A Ga atom (bonded to 4 O; 2.88 Å from the defect) at an O vacancy with one H 3.3 Å away (charge -1; as H on metal; the missing O was bonded to 1 In and 2 Ga; the metals nearest to the vacant site are In at 1.5 Å, Ga at 1.7 Å, Ga at 2.7 Å, Ga at 3.5 Å and In at 3.7 Å) in amorphous In-Ga oxide (In:Ga = 1:1) was studied in r2SCAN (remark: such values missed their lab check; a learned potential made the glass; metals trap two of the electrons, and in HSE06 such forms are almost never as stable as charge +1), where its nuclear quadrupole coupling constant C_Q of ⁷¹Ga equals 31.3 MHz and its electric field gradient asymmetry parameter equals 0.26.
Within RPBE ΔSCF on r2SCAN+rVV10 geometries, a Si atom (bonded to 2 Cl, and to 3 Ir of the surface) of intact adsorbed SiCl2 on bare Ir(111) (coverage 0.98 per nm²) (remark: its lab check passed, but had no case like this; at best metastable, as a reacted form is lower) is found to have a binding energy of the Si 2p3/2 photoemission line (zero at the Fermi level, calibrated using one measured line) of 100.44 eV.
Within ωB97M-V/C-PCM//B3LYP-D4 with no outer waters, the aqueous equilibrium [Au(C2O4)(H2O)2]⁺ + C2O4²⁻ ⇌ [Au(C2O4)2]⁻ + 2 H2O (ligand, in any protonation state: oxalate) (remark: the same calculation in ωB97M-V/SMD missed its lab check) is found to have a log₁₀ K_bind (25 °C) of 42.2.
The reaction SiCl4(g) → SiCl3* + Cl* (dissociative adsorption; SiCl3 goes to the Ge atom and Cl to the Sn atom) at neighbouring atoms of two dimers in one row (bare Ge and bare Sn) on Ge(001)-(2×1):H surface, apart from the reacting sites (2.56 nm² simulation cell) was studied in HSE06-D3(BJ)//r2SCAN+rVV10 (remark: not checked against measurements), where its E_ads before reaction (negative = bound) equals -0.65 eV and its energy of the product relative to the separated reactants equals -2.07 eV.